Computed values

Ca5B3O9F (Cm) (-1.5% uniaxial strain along [010]) was studied in MACE-MPA-0 (machine-learned potential), where its elastic strain energy equals 1.056 meV per atom and its tension-positive uniaxial stress equals -1.735 GPa.
GaRuZr (Imma) was studied in PBEsol+DMFT, where its long-time d-shell moment in the paramagnet (maximum over sites) equals 0.176 μB, its max. instantaneous d moment equals 1.521 μB and its mass enhancement factor equals 1.126.